crystal, symmetry, case, functional, remark, E_vac − EF [eV], experiment
Zr2MnRh(110) surface, No. 123, 11.3 Å thin film, HISS, doubtful, 3.99, -
Fe5Si, P-3m1, "(11-20) surface, 3.9 Å film", DFT-HSE06, doubtful, 4.54, -
La3P2S(11-20) surface, No. 164, 6.3 Å thin film, DFT-PBEsol, -, 2.95, -
Li2CuSn2, -, "(001) thin film, approximately 10 Å thick, with Ag on the outermost Li sites", HISS, -, 4.59, -
TiAgAl2(100) surface, No. 119, 5.8 Å thin film, DFT-HSE06, -, 3.99, -
Ti5ZnGa2(100) surface, No. 139, 9.9 Å thin film, DFT-PBEsol, -, 4.01, -
CaAu2GaGe(100) surface, No. 129, 6.4 Å thin film, DFT-r2SCAN, -, 4.00, -
A15 Mo(001) surface, -, 8.1 Å thin film, DFT (LDA), -, 4.50, "Mo (Im-3m): work function = 4.4 eV (single crystal, (001) face)"
PtZn3, -, "(100) thin film, approximately 8 Å thick, with Co on the outermost Pt sites", DFT-HSE06, doubtful, 3.97, -
HfAgZn(11-20) surface, No. 187, 9.0 Å thin film, DFT-PBEsol, -, 4.59, -
TiIrO4, -, "(110) thin film, ~9 Å slab cut parallel to {100} of the tetragonal parent structure, with S occupying the outermost O sites", HSE12s, -, 6.59, -
LaScP(100) surface, No. 139, 8.3 Å thin film, r²SCAN+SOC, -, 2.98, -